With DFT-PBE, we obtain for W on the Mo site (W_Mo) in MoAg (No. 11) (substitution level 1/16) a D(E) averaged from about 0.4 eV below to about 0.4 eV above EF of 0.557 states/eV per atom. Calculations on Sb on the Si site (Sb_Si) in C54 TiSi₂ (No. 70) (biaxial ε∥ = +2.4% on (001), 4.17% Sb) with DFT-r2SCAN yield a D(E) averaged from about 0.4 eV below to about 0.4 eV above EF of 0.324 states/eV per atom. Calculations on B2 CuPd (No. 221) with DFT-PBE (remark: doubtful) yield a D(E) averaged from about 0.4 eV below to about 0.4 eV above EF of 0.645 states/eV per atom. With PBE+D3, we obtain for S substituting for N in In3NAs2 (P3m1) (1 in 4) a D(E) averaged from about 0.4 eV below to about 0.4 eV above EF of 0.115 states/eV per atom. Calculations on ordered Ta₀.₅Nb₁.₅PN (No. 6) with DFT (LDA) yield a D(E) averaged from about 0.4 eV below to about 0.4 eV above EF of 0.418 states/eV per atom. With DFT-r2SCAN, we obtain for Hf₃VN₄ (No. 166) a D(E) averaged from about 0.4 eV below to about 0.4 eV above EF of 0.437 states/eV per atom. With DFT-PBE, we obtain for Nb on the Hf site (Nb_Hf) (15-fold site) in Hf₅Si₃ (No. 193) (x_Nb = 5%) a D(E) averaged from about 0.4 eV below to about 0.4 eV above EF of 0.535 states/eV per atom. Calculations on Ti6CN5 (P2/m) with DFT (LDA) yield a D(E) averaged from about 0.4 eV below to about 0.4 eV above EF of 0.396 states/eV per atom. Calculations on Sn on the Al site (Sn_Al) (next to 9 Al and 3 Cu) in CuAl₃ (No. 12) (substitution level 1/27) with SCAN yield a D(E) averaged from about 0.4 eV below to about 0.4 eV above EF of 0.344 states/eV per atom. Calculations on Nb on the Ti site (Nb_Ti) (site 1 of 3) in HfTi₅N₆ (No. 2) (substitution level 1/15) with DFT-r2SCAN yield a D(E) averaged from about 0.4 eV below to about 0.4 eV above EF of 0.393 states/eV per atom. Calculations on a neutral missing B atom (v_B) (5-fold site) in LaB₄C₂ (No. 38) (calculated in a cell of 28 atoms) with DFT-PBE yield a D(E) averaged from about 0.4 eV below to about 0.4 eV above EF of 0.102 states/eV per atom. With DFT-PBE, we obtain for FeNi₃Si₂ (No. 38) a D(E) averaged from about 0.4 eV below to about 0.4 eV above EF of 0.708 states/eV per atom. With BLYP, we obtain for marcasite FeTe2 (Pnnm) a D(E) averaged from about 0.4 eV below to about 0.4 eV above EF of 0.256 states/eV per atom. Calculations on Sb on the Co site (Sb_Co) in CoSe (No. 164) (substitution level 1/18) with DFT-PBEsol yield a D(E) averaged from about 0.4 eV below to about 0.4 eV above EF of 0.917 states/eV per atom, a spin polarisation near the Fermi level of -2.58 % and a maximum site-projected spin moment of 0.803 μ_B. Calculations on Hf₃ZrTi₂N₆ (No. 6) with DFT (LDA) yield a D(E) averaged from about 0.4 eV below to about 0.4 eV above EF of 0.361 states/eV per atom. With DFT-PBEsol, we obtain for a neutral missing Bi atom (v_Bi) in Rh₂Bi (No. 225) (calculated in a cell of 24 atoms) a D(E) averaged from about 0.4 eV below to about 0.4 eV above EF of 0.773 states/eV per atom. Calculations on a neutral missing Ge atom (v_Ge) (site 4 of 5) in Sn₆Ge₅Si (No. 1) (calculated in a cell of 24 atoms) with DFT-r2SCAN yield a D(E) averaged from about 0.4 eV below to about 0.4 eV above EF of 0.182 states/eV per atom. With DFT-PBEsol, we obtain for Zr substituting for Ti in TiVSi4 (C2) (1 in 6) a D(E) averaged from about 0.4 eV below to about 0.4 eV above EF of 0.492 states/eV per atom. With DFT-PBE, we obtain for Al on the Si site (Al_Si) in CoNi₃Si₈ (No. 221) (substitution level 1/16) a D(E) averaged from about 0.4 eV below to about 0.4 eV above EF of 0.205 states/eV per atom. With DFT-PBE, we obtain for Ge on the Si site (Ge_Si) in TiSi (No. 65) (x_Ge = 25%) a D(E) averaged from about 0.4 eV below to about 0.4 eV above EF of 0.609 states/eV per atom. With TPSS, we obtain for ordered Sn₀.₂₅Si₁.₂₅Ge₀.₅C (No. 156) a D(E) averaged from about 0.4 eV below to about 0.4 eV above EF of 0.164 states/eV per atom. Calculations on NiPt3GeSi3 (Pm) with DFT-PBEsol yield a D(E) averaged from about 0.4 eV below to about 0.4 eV above EF of 0.286 states/eV per atom. Calculations on SnSi₂Ge₃ (No. 156) with AM05+SOC yield a D(E) averaged from about 0.4 eV below to about 0.4 eV above EF of 0.080 states/eV per atom. Calculations on Re on the W site (Re_W) in D019 WIr₃ (No. 194) (substitution level 1/6) with DFT-PBEsol yield a D(E) averaged from about 0.4 eV below to about 0.4 eV above EF of 0.610 states/eV per atom. With PBE+D3(BJ), we obtain for Cs₄Au₇Sn₂ (No. 166) a D(E) averaged from about 0.4 eV below to about 0.4 eV above EF of 0.255 states/eV per atom. Calculations on a neutral missing Mo atom (v_Mo) (site 2 of 2) in MoN (No. 194) (calculated in a cell of 32 atoms) with DFT-PBEsol yield a D(E) averaged from about 0.4 eV below to about 0.4 eV above EF of 0.401 states/eV per atom. Calculations on S on the Se site (S_Se) in NiSe₂ (No. 205) (substitution level 1/16) with DFT-r2SCAN yield a D(E) averaged from about 0.4 eV below to about 0.4 eV above EF of 0.592 states/eV per atom. With DFT-PBEsol, we obtain for a neutral Sb-on-In antisite (Sb_In) (site 1 of 2) in In₂GaSb₃ (No. 156) (24-atom supercell under +2% (0001) biaxial strain ({111} of the parent cubic lattice)) a D(E) averaged from about 0.4 eV below to about 0.4 eV above EF of 0.184 states/eV per atom. With WC, we obtain for NbWAl6 (P4/mmm) a D(E) averaged from about 0.4 eV below to about 0.4 eV above EF of 0.438 states/eV per atom. With DFT-PBE, we obtain for Sb on the Sn site (Sb_Sn) (next to 3 Si and 1 Sn) in ordered Si₀.₅Sn₀.₅ (No. 156) (substitution level 1/12) a D(E) averaged from about 0.4 eV below to about 0.4 eV above EF of 0.238 states/eV per atom. Calculations on a neutral Si vacancy (next to 3 Ge and 1 Sn) in SnGeSi (P3m1) (24-atom cell) with MS2 yield a D(E) averaged from about 0.4 eV below to about 0.4 eV above EF of 0.139 states/eV per atom. With DFT (LDA), we obtain for Sn substituting for Zr in HfZrCN (R3m) (1 in 7) a D(E) averaged from about 0.4 eV below to about 0.4 eV above EF of 0.263 states/eV per atom.